formula & space group & system & theory & remark & result \\
\hline
OH-terminated MgO(111) with a bridging OH density of 13.1 nm⁻² & - & adsorbed product of the step OH* + CF3COOH → O2CCF3* + H2O, adsorbed at a surface density of 1.09 × 10¹⁴ per cm² & r2SCAN on r2SCAN+rVV10 geometries & the product may have lower forms & shift of the vacuum level by the adsorbate (relative to the adsorbate-free surface) 1.52 eV \\
the reaction HCHO* → HCO* + H* on Al-terminated θ-CuAl2(001) & - & - & rev-vdW-DF2 & this method missed its lab check & activation barrier from the adsorbed reactant 1.53 eV; energy of the transition state relative to the gas-phase reactant -1.01 eV \\
gas-phase dissociation Rh(allyl)(CO)2⁺ → Rh(allyl)(CO)⁺ + CO & - & - & ωB97M-V//ωB97X-D3(BJ) & not checked against measurements; far from the other functionals & dissociation energy at 0 K 1.34 eV \\
V_In–H complex near the a-HfO$_2$/a-In$_2$O$_3$ interface & - & distance from interface 1 into the amorphous In$_2$O$_3$: 3.0 Å & HISS & one site in one model; shallow levels aren't counted; includes a wider rearrangement of the stack & stable charge with the Fermi level at the VBM of amorphous In2O3 4 e; stable charge with the Fermi level at the CBM of amorphous In2O3 -2 e \\
non-crystalline Ga$_2$O$_3$ & - & O atom (neighbours Ga at 1.93 Å (which has 5 O), Ga at 1.97 Å (4 O), Ga at 1.99 Å (5 O); 2.79 Å from the defect) at an O vacancy (charge +1; the missing O was bonded to 3 Ga; nearest metals Ga at 1.7 Å, Ga at 1.9 Å, Ga at 2.5 Å, Ga at 3.0 Å and Ga at 3.5 Å) & r²SCAN & not checked against measurements; a learned potential made the glass; this form is never the stable one in HSE06 & isotropic ¹⁷O hyperfine coupling -47.5 MHz; principal ¹⁷O hyperfine value (smallest in size) -36.6 MHz; principal ¹⁷O hyperfine value (middle in size) -36.9 MHz; principal ¹⁷O hyperfine value (largest in size) -69.0 MHz \\
Ir & Fm$\bar{3}$m, cubic & fully relaxed (110)[1$\bar{1}$0] shear deformation & GGA-PBEsol & past the first instability in r2SCAN & true shear stress (at 14% shear strain) 24.7 GPa; true shear stress (at 17.5% shear strain) 28.9 GPa; true shear stress (at 21% shear strain) 31.7 GPa; true shear stress (at 24.5% shear strain) 33.0 GPa; true shear stress (at 26.3% shear strain) 33.1 GPa; true shear stress (at 28% shear strain) 33.0 GPa \\
a-InGaZnO (In:Ga:Zn = 5:1:6) & - & In atom (bonded to 6 O at 2.09 to 2.60 Å), pristine structure from quench run 1 & LAK on r2SCAN geometries & such values missed their lab check, which had only other elements; a learned potential made the glass & quadrupole coupling C_Q of ¹¹⁵In 221 MHz \\
single Mg atom on freestanding monolayer h-BN with one N vacancy & - & deposited from above, final relaxed position, 71 atoms in the periodic sheet & HSE06+rVV10 on r2SCAN+rVV10 geometries & - & highest filled level relative to the vacuum (on the atom's side) -3.98 eV; lowest empty level relative to the vacuum (on the atom's side) -2.44 eV \\
t-Hf$_{0.5}$Zr$_{0.5}$O$_2$ (space group P42/nmc) co-doped with 6.25% Al and 3.12% Ce on cation sites plus 1.56% compensating V_O per O site & - & zero stress, one Zr$_{15}$Hf$_{14}$Al$_2$CeO$_{63}$ special quasirandom structure (SQS) & HSE06 on r2SCAN+rVV10 geometries & not checked against measurements; the tetragonal cell is distorted, and is tetragonal only on average & calculated band gap (counting any defect levels) 3.98 eV \\
glassy TiSi$_2$O$_6$ & - & one H2 molecule, saddle point at the diffusion bottleneck in one simulation cell, ring of 1 Ti + 7 Si + 8 O, center 1.78 Å from the nearest unperturbed host atom, closest contact d(H–O) = 2.24 Å & r2SCAN+rVV10 & a learned potential made the glass & Bader charge of the molecule 0.00 e; bond length in the molecule 0.739 Å; largest displacement of an atom of the glass 0.98 Å; strain energy of the glass 0.15 eV \\
amorphous WO$_3$ with 4.1 OH/nm² (model of the native oxide on W) & - & reaction Hf(NMe2)4 → Hf(NMe2)3* + NMe2* (Hf(NMe2)4 = tetrakis(dimethylamido)hafnium), supercell area of 1.46 nm² & rev-vdW-DF2//r2SCAN+rVV10 & not checked against measurements; one patch of a glass that a learned potential made & reaction energy (from the separated reactants to the adsorbed products) -1.84 eV \\
α-cristobalite SiO2(101) with 4.9 single silanols per nm² & - & band of the symmetric Si-N stretch of N bonded to two C and Si (one mode per cell) at the reacting site after the step O-H* + SiMe2(NMe2)2 → O-SiMe(NMe2)2* + CH4, 1.6 nm² cell & rev-vdW-DF2 & such values missed their lab check in r2SCAN+rVV10; the product may have lower forms; less sure, as it couples to atoms that were held & harmonic wavenumber 555 cm-1 \\
gaseous RhO3⁻ & - & triplet, anion of: rhodium trioxide & ωB97X-D3(BJ) & - & zero-point energy 0.213 eV \\
antipolar Pbca polymorph of ZrO$_2$ containing 3.12% tantalum in its cation sublattice and 1.56% nitrogen in its anion sublattice & - & zero stress, one Zr$_{31}$TaO$_{63}$N special quasirandom structure (SQS) & HSE06 on r2SCAN+rVV10 geometries & not checked against measurements & energy relative to the polar Pca21 phase -5.9 meV per formula unit \\
CH$_2$CHC* → CHCHC* + H* on the Al-terminated Al$_3$Ti(110) surface & - & - & rev-vdW-DF2 & this method missed its lab check & activation barrier from the adsorbed reactant 1.31 eV \\
[Cu(C$_6$H$_5$O$_7$)(H$_2$O)$_3$]⁻ anion in water & - & octahedral, doublet, ligand bound by 1 alcohol OH and 2 carboxyl O, protonated at coordinated alcohol O; ligand, in any protonation state: citrate & B3LYP-D4/C-PCM with no outer waters & - & bond length from Cu to the ligand's carboxyl O 1.970 Å; bond length from Cu to the ligand's alcohol OH 2.290 Å; shortest bond length from Cu to water 2.055 Å; longest bond length from Cu to water 2.377 Å \\
glassy GeO$_2$ & - & reaction Ge-O + HF → Ge-F + H-O of one molecule with one Ge-O bond, for one 1.73 Å Ge–O bond chosen for its low-energy transition state, attacked Ge coordinated by 4 O, leaving O by 2 Ge, Ge–O–Ge angle 130° & PBE0-D3(BJ) on r2SCAN+rVV10 geometries & a learned potential made the glass; the attacked bond doesn't fully break & calculated gap of the cell at Γ (at the transition state) 5.74 eV; calculated gap of the cell at Γ (in the product) 5.71 eV \\
gas-phase dissociative electron attachment e⁻ + Ni(CO)(CNMe) → Ni(CO)⁻ + CNMe & - & CNMe: methyl isocyanide & CCSD(T)//ωB97X-D3(BJ) & not checked against measurements; some of this molecule's thresholds have a large triples correction & thermochemical threshold energy at 0 K 1.45 eV \\
gaseous B(iPr)Cl & - & name: chloro(isopropyl)boron & ωB97M-V//ωB97X-D3(BJ) & not checked against measurements & adiabatic electron affinity 0.77 eV \\
InGaZnO$_4$ (space group R3m) with 6.25% Hf substitution on the Ga sublattice (7.7×10²⁰ cm⁻³) & - & crystalline, Ga and Zn in distinct layers, ordered neutral dopants, lattice constants fixed at pristine r2SCAN values, SOC neglected & TASK on r2SCAN geometries & the same calculation in HSE06 missed its lab check & rise of the absorption edge (undoped host with as many electrons in rigid bands) 0.922 eV; optical effective mass (undoped host with as many electrons in rigid bands) 0.402 m_e; unscreened plasma energy (undoped host with as many electrons in rigid bands) 1.62 eV \\
reaction in which HCl cleaves the Hf–N bond of Hf(OH)$_3$-NHHf(OH)$_3$, a model fragment of an oxidised hafnium nitride surface, in an aqueous medium & - & with 3 extra waters treated explicitly, 1 mol L⁻¹ preassembled etchant, metal first coordinates the incoming group & LC-ωPBE-D3(BJ)/SMD//B3LYP-D4 & this method missed its lab check; includes the metal's uptake of water; the metal may hold too few waters; forms with a further bridge, which can be much lower, were left out & Gibbs energy of the reactant complex relative to the separated reactants (25 °C) -193.5 kJ/mol; Gibbs energy of the first transition state relative to the separated reactants (Hf-Cl forms, 25 °C) -168.8 kJ/mol; Gibbs energy of the intermediate relative to the separated reactants (with the bond whole and a new group other than water on the metal, 25 °C) -221.2 kJ/mol; Gibbs energy of the second transition state relative to the separated reactants (Hf-N breaks, 25 °C) -155.9 kJ/mol; Gibbs energy of the product complex relative to the separated reactants (25 °C) -247.2 kJ/mol \\
melt-quenched amorphous InGaZnO$_4$ (quench rate 270 K/ps) & - & O atom (bonded to 1 In and 2 Ga; 3.21 Å from the defect) at an O vacancy holding one H (charge +1; as H on metal; the missing O was bonded to 2 In, 1 Ga and 1 Zn; nearest metals Ga at 1.8 Å, In at 2.2 Å, In at 2.3 Å, Zn at 2.4 Å and In at 3.6 Å) & HSE06 on r2SCAN geometries & such values missed their lab check; a learned potential made the glass & quadrupole coupling C_Q of ¹⁷O 4.83 MHz \\
N on Se's site in free-standing monolayer SnSe (puckered) & - & - & HSE & - & most stable charge with Fermi level in mid gap -1 e; highest stable charge 1 e; lowest stable charge -1 e \\
CH$_3$⁺ formation via neutral loss of CH$_2$ from C$_2$H$_5$⁺ in the gas phase & - & parent molecule: ethyl radical & ωB97M-V//ωB97X-D3(BJ) & not checked against measurements & dissociation energy at 0 K 6.02 eV \\
gas-phase reaction Cr(CO)5(NH3) → Cr(CO)4(NH3) + CO & - & - & ωB97M-V//PBE0-D3(BJ) & this method missed its lab check & bond dissociation enthalpy at 298 K 138.8 kJ/mol; Gibbs energy of reaction at 298 K and 1 bar 87 kJ/mol; Gibbs energy of reaction at 500 K and 1 bar 51 kJ/mol; Gibbs energy of reaction at 700 K and 1 bar 15 kJ/mol \\
Y$_2$Rh$_3$Sn$_5$ & Cmc2$_1$, orthorhombic & relaxed using the r2SCAN functional, a the shortest axis and b the longest & r2SCAN with spin–orbit coupling + Boltzmann transport with a constant mean free path & the same calculation in r2SCAN missed its lab check; so anisotropic that a polycrystal's value can lie far from the mean & ordinary weak-field Hall coefficient at 295 K (negative if electron-like) (field along a) 9.90 ×10⁻¹⁰ m³/C; ordinary weak-field Hall coefficient at 295 K (negative if electron-like) (field along b) 4.20 ×10⁻¹⁰ m³/C; ordinary weak-field Hall coefficient at 295 K (negative if electron-like) (field along c) 4.09 ×10⁻¹⁰ m³/C; ordinary weak-field Hall coefficient at 295 K (negative if electron-like) (averaged over directions) 6.07 ×10⁻¹⁰ m³/C \\
GaAs & F$\bar{4}$3m, cubic & fully relaxed (001)[100] shear deformation & r²SCAN & this method missed its lab check & ideal shear strength (first peak of the true stress) 12.7 GPa; ratio of the ideal strength to the shear modulus 0.214 \\
a-InGaZnO (In:Ga:Zn = 5:1:3) & - & O atom (bonded to 1 In, 1 Ga and 1 Zn; 3.51 Å from the defect) at an O vacancy (charge 0; the missing O was bonded to 4 In; nearest metals In at 1.8 Å, In at 2.2 Å, In at 2.3 Å, In at 2.5 Å and In at 3.7 Å) & r²SCAN & such values missed their lab check; a learned potential made the glass & quadrupole coupling C_Q of ¹⁷O 5.25 MHz; field-gradient asymmetry η 0.57 \\
Ruddlesden-Popper Sr2ZrO4 & - & (001) film at -2% biaxial strain, space group Pbca, the ideal Ruddlesden-Popper cell's axes a ≤ b & DFT-LDA & the same calculation in r2SCAN+rVV10 missed its lab check; r2SCAN+rVV10 missed a lab check of how strain shifts anatase's soft mode & soft-mode frequency along a 87 cm-1; soft-mode frequency along b 87 cm-1; soft-mode frequency along c 188 cm-1; soft-mode share of the ionic permittivity along a 0.12; soft-mode share of the ionic permittivity along b 0.12; soft-mode share of the ionic permittivity along c 0.24 \\
A-La$_2$O$_3$ & - & aluminum incorporated on the lanthanum sublattice, lowest formation energy configuration for each q & DD-r2SCAN & not checked against measurements & relaxation volume (charge +1, Fermi level at the valence band top) -3.9 Å³; relaxation volume (charge +1, Fermi level at the conduction band bottom) -3.4 Å³ \\
amorphous HfO2 with 6.7 OH per nm² & - & tetrakis(ethylmethylamido)hafnium adsorbed on a full inhibitor layer of bis(dimethylamino)dimethylsilane (bound by SiMe2(NMe2)2 + H* → SiC4H12N* + C2H7N; 1.7 per nm²), 1.19 nm² cell & optB88-vdW//r2SCAN+rVV10 & not checked against measurements; one patch of a glass that a learned potential made & molecular adsorption energy (negative if bound) -1.33 eV \\
Cl$_2$ on Mo(110) precovered with 0.5 ML O in threefold hollow sites, (2×1) cell & - & coverage 0.89 per nm², reacted: split into 2 × Cl (on Mo), 1 Cl-Cl bond opened & rev-vdW-DF2 & not checked against measurements & reactive adsorption energy from the gas (negative if exothermic) -4.92 eV \\